With scalar-relativistic CCSD(T), we obtain for the isolated neutral Cl–I diatomic system (lowest state found, E(AB) − E(A) − E(B)) (remark: not checked against measurements) an interaction energy (0.4 Å apart) of 2967.4 eV, an interaction energy (0.45 Å apart) of 2161.5 eV, an interaction energy (0.5 Å apart) of 1625.5 eV, an interaction energy (0.6 Å apart) of 965.0 eV, an interaction energy (0.7 Å apart) of 579.7 eV and an interaction energy (0.8 Å apart) of 366.6 eV.

With ωB97X-D3(BJ), we obtain for the homogeneous gas reaction in which AlF3 and AlH3 swap ligands to yield AlHF2 and AlH2F a reaction entropy at 298 K and 1 bar of 20.8 J/(mol K) and a zero-point contribution to the reaction enthalpy of 2.3 kJ/mol.

Calculations on a F interstitial (F_i) in titanium silicide (TiSi2) (space group #70) (most stable site without zero-point energy, F next to 1 Si and 2 Ti, host Si displaced off the lattice sites) with r²SCAN yield a shortest F-Si distance of 1.73 Å, a shortest F-Ti distance of 1.97 Å and a distance of F from the nearest ideal Si site (a vacated one) of 1.00 Å.

Calculations on the recoil ejection of OH from the surface of α-cristobalite SiO2(101) with 4.9 single silanols per nm² (whole OH group kicked along the outward surface normal, 1 O–Si bond to the surface, group's O atom 0.18 Å below the topmost atom, 1.63 nm² cell, 0 K) with RPBE on r²SCAN geometries (remark: not checked against measurements) yield a frozen-atom removal energy (to take neutral OH far away with every atom frozen) of 5.73 eV.

Calculations on the gas-phase dissociative ionization e⁻ + SiMe(OH)2 → SiMe(OH)⁺ + OH + 2 e⁻ with r²SCAN-D4//ωB97X-D3(BJ) (remark: not checked against measurements) yield a thermochemical threshold energy at 0 K of 12.01 eV.

With r²SCAN with semicore states, we obtain for an O atom (bonded to 1 In, 1 Ga and 1 Zn at 1.82 to 2.09 Å) (the higher in coupling of 2 such) in amorphous InGaZnO4 of low density (5.24 g/cm³) (defect-free, quenched sample 5) (remark: such values missed their lab check; a learned potential made the glass; the sign means little, as η is near 1) a quadrupole coupling C_Q of ¹⁷O of 5.48 MHz.

Calculations on the reaction H(g) → H(surface) on Si(111):H with one H on every top-layer Si atom, plus 3.5 adsorbed H per nm² (cell area 1.15 nm²) with HSE06//r²SCAN+rVV10 (remark: r2SCAN+rVV10 missed its lab check on metals; a rebuilt layer, which a real surface needn't reach) yield a mean reaction energy (from zero up to this coverage) of -1.99 eV.

With PBEsol ΔSCF on r²SCAN geometries, we obtain for Pt incorporated on the Al sublattice (Pt_Al) in wurtzite AlN (charge -3, atom: N with 3 Al at 1.79 to 1.80 Å, 2.5 Å from the defect) (remark: such values missed their lab check) a core-level N 1s binding-energy shift (relative to the perfect crystal) of -2.66 eV.

Calculations on gaseous Si(OMe)⁻ (triplet, anion of: methoxosilicon) with PBE0-D3(BJ)//ωB97X-D3(BJ) (remark: the singlet is spin-contaminated, so the true gap is probably about twice this) yield an electronic energy of the singlet relative to the triplet of 0.17 eV.

Calculations on the reaction Hacac → acac* + H* (by O-H scission; Hacac = acetylacetone (enol)) on hydroxylated (-111) surface of monoclinic ZrO2, with 4.5 bridging OH groups per nm² (surface cell area 1.33 nm², p = 10 Pa) with transition-state theory on rev-vdW-DF2//r²SCAN+rVV10 (remark: this method missed its lab check on sticking probabilities; a lower path may exist; the product can fall back, so it assumes a further step that takes 1 s) yield a log10 of the net rate per site in s⁻¹, ignoring competing reactions (150 °C) of 1.0, a log10 of the net rate per site in s⁻¹, ignoring competing reactions (250 °C) of -2.0, a log10 of the net rate per site in s⁻¹, ignoring competing reactions (350 °C) of -3.9 and a log10 of the net rate per site in s⁻¹, ignoring competing reactions (450 °C) of -5.3.

Calculations on a substrate-free layer, 0.63 nm thick, parallel to the (110) plane of Rh-Al compound RhAl (space group #221) (3 atomic layers thick, top surface covered by an ordered hydrogen overlayer at 8 atoms nm⁻²) with r²SCAN (remark: this method missed its lab check on elements' work functions) yield a work function (mean of the top and bottom faces) of 4.88 eV.

With r²SCAN-D4//ωB97X-D3(BJ), we obtain for gaseous pyrrolidine an adiabatic ionization energy of 7.60 eV.

Calculations on the reaction CH3CH2CH2CH* → CH3CH2CH2C* + H* on Ni/Si-terminated NiSi(010) (axes b < a < c) with harmonic transition-state theory on r²SCAN+rVV10//rev-vdW-DF2 (remark: the same calculation in rev-vdW-DF2 missed its lab check on barriers) yield a log10 of the forward rate constant in s⁻¹ (200 °C) of 4.6, a log10 of the forward rate constant in s⁻¹ (300 °C) of 6.1, a log10 of the forward rate constant in s⁻¹ (400 °C) of 7.2 and a log10 of the backward rate constant in s⁻¹ (300 °C, per site at unit coverages) of 6.5.

Calculations on interstitial Li in cubic Sc2O3 (space group Ia-3) with DD-RSH-CAM (remark: a lower state may be missing; the carriers may be the host's own; this method missed its lab check on levels) yield an emission width at 300 K (hole capture at charge 0) of 0.74 eV.

With r²SCAN+rVV10, we obtain for interstitial Mn inside the layer in free-standing monolayer 2H-WSe2 (remark: the same atoms are lower as another defect; not checked against measurements) a binding energy of the free neutral atom to the sheet (positive if bound) of -0.06 eV.

With r²SCAN+rVV10, we obtain for benzotriazole adsorbed on bare Cu2O(111) (coverage 0.81 per nm², intact) a net Bader charge on the adsorbate of 0.05 e and a vacuum level shift on adsorption of -1.11 eV.

Calculations on atomic Rh adsorbed on Si-terminated RhSi(011) (MnP structure type, axes b < a < c) (A = 1.58 nm²) with rev-vdW-DF2 (remark: not checked against measurements) yield a mean formation energy per adsorbate (0.6 per nm², against Rh(s)) of 0.70 eV.

Calculations on interstitial N (N_i) in wurtzite GaN (space group #186) (charge +1, spin 1, about Cs symmetry, nucleus: Ga with 4 N at 1.90 to 1.96 Å, 1.96 Å from the atom with the most spin) with HSE06 (remark: the isotropic part lacks core polarization) yield a principal ⁶⁹Ga hyperfine value (smallest in size) of 38.8 MHz, a principal ⁶⁹Ga hyperfine value (middle in size) of 39.3 MHz and a principal ⁶⁹Ga hyperfine value (largest in size) of 73.6 MHz.

With PBEsol on r²SCAN+rVV10 geometries, we obtain for the ZrN/o-Hf0.5Zr0.5O2/ZrN stack in short circuit ((001)-oriented Pca2_1 film, Zr-terminated (111) electrodes) (film thickness 8 cation planes, ordered cation arrangement, misfit strain taken up by rock-salt ZrN, sharp interfaces, no domain walls, P measured from cubic fluorite) (remark: the same calculation in r2SCAN+rVV10 missed its lab check; the electrode is strained by up to 6.7%; a band edge is near the Fermi level in r2SCAN+rVV10, so carriers may spill into the film; includes any change in the interface's bonding) a change in the electron barrier on polarization switching (pointing away from the electrode minus toward it) of 0.54 eV.

Calculations on the reaction N-H* + Hf(MeCp)2Me2 → N-Hf(MeCp)2Me* + CH4 (Hf(MeCp)2Me2 = dimethylbis(methylcyclopentadienyl)hafnium) at a full inhibitor layer of acetylacetone (enol) (bound by Hacac + NH2* → C5H7O2* + NH3; 3.4 per nm²), less one molecule per cell, on a-Si3N4 with 4.3 NH2/nm² and 4.3 NH/nm² (supercell area of 1.16 nm²) with r²SCAN+rVV10 (remark: one patch of a glass that a learned potential made; the slab has a lower form) yield a reacting H-C distance at the transition state of 1.30 Å, a reacting Hf-N distance at the transition state of 2.86 Å, a reacting N-H distance at the transition state of 1.41 Å and a reacting Hf-C distance at the transition state of 2.50 Å.

Calculations on a C atom (in C6H16HfN2; bonded to 3 H and N; one of 2 alike) of the adsorbed product of the step O-H* + O-Hf(NEtMe)3* → (O)2Hf(NEtMe)2* + HNEtMe (earlier: Hf(NEtMe)4 binds at O-H and loses NEtMe as HNEtMe) on monoclinic HfO2(001) hydroxylated to 7.6 bridged OH groups/nm² (areal coverage of 0.95 per square nanometer) with HSE06 ΔSCF on r²SCAN+rVV10 geometries (remark: not checked against measurements; the product may have lower forms) yield a core-level C 1s binding-energy shift (relative to C bonded to 3 H and N in gaseous Hf(NEtMe)4) of -0.26 eV.

With r²SCAN + Boltzmann transport with a constant relaxation time, we obtain for niobium boride (Nb5B6) (space group #65) (DFT-r2SCAN optimised structure, a0 < c0 < b0) (remark: this method missed its lab check on Hall coefficients for a constant mean free path) an ordinary weak-field Hall coefficient at 295 K (negative if electron-like) (field along a) of -6.17 ×10⁻¹⁰ m³/C, an ordinary weak-field Hall coefficient at 295 K (negative if electron-like) (field along b) of -2.52 ×10⁻¹⁰ m³/C, an ordinary weak-field Hall coefficient at 295 K (negative if electron-like) (field along c) of -1.08 ×10⁻¹⁰ m³/C and an ordinary weak-field Hall coefficient at 295 K (negative if electron-like) (averaged over directions) of -3.26 ×10⁻¹⁰ m³/C.

With r²SCAN, we obtain for an O atom (bonded to 4 In at 2.08 to 2.36 Å) in a-In2O3 (quenched sample no. 2, free of defects) (remark: such values missed their lab check; a learned potential made the glass) a quadrupole coupling C_Q of ¹⁷O of 2.50 MHz and a field-gradient asymmetry η of 0.63.

Calculations on strontium copper arsenide (SrCu2As2) (space group #139) (r2SCAN-optimized geometry) with HSE06 + Boltzmann transport with a constant relaxation time (remark: the same calculation in r2SCAN missed its lab check on Hall coefficients for a constant mean free path) yield an ordinary weak-field Hall coefficient at 295 K (negative if electron-like) (field along a) of 11.7 ×10⁻¹⁰ m³/C, an ordinary weak-field Hall coefficient at 295 K (negative if electron-like) (field along c) of 1.16 ×10⁻¹⁰ m³/C and an ordinary weak-field Hall coefficient at 295 K (negative if electron-like) (averaged over directions) of 8.20 ×10⁻¹⁰ m³/C.